Crystal	Space group	Theory	Remark	ΔE_mix vs. Cm GaAl5N6 and Cm BAl5N6 [meV/atom]
GaBAl10N12	P1	r2SCAN	doubtful: it includes the strain energy of another functional's geometry	13.63